compound & space group & case & functional & remark & result \\
\hline
OsAl & #221 & vacancy-mediated migration of Zn, on the Al sublattice, in a pair with one Al vacancy & r2SCAN & - & Bader charge on Zn at the saddle point 0.41 e; Zn magnetic moment at the saddle point 0 μ_B; saddle-point relaxation volume 1.1 Å3; shortest Zn-Os interatomic distance at the saddle point 2.57 angstrom; shortest Zn-Al interatomic distance at the saddle point 2.95 angstrom \\
hydroxylated wurtzite ZnO(0001), with 5.6 bridging OH per nm² & - & surface Zn atom (bonded to 3 O, and to O of the adsorbate; 1.4 Å below the adsorbate-free surface's top heavy atom) beside the adsorbed product of the step O-SnMe(NMe2)2* + H2O → O-SnMe(NMe2)(OH)* + HNMe2 (earlier: SnMe(NMe2)3 binds at O-H and loses NMe2 as HNMe2), coverage 0.92 per nm² & r2SCAN on r2SCAN+rVV10 geometries & the slab has an unscreened polarization field; the product may have lower forms & initial-state Bader charge of Zn (no core hole) 1.27 e; net Bader charge of the core-ionized zinc atom, core-hole charge included 1.86 e \\